Crystal & Space group & Theory & Volume [Å³/atom] \\
\hline
SrHgN & P4$_{2}$/mmc, no. 131 & PET-MAD-S 1.6 (machine-learned potential) & 21.5 \\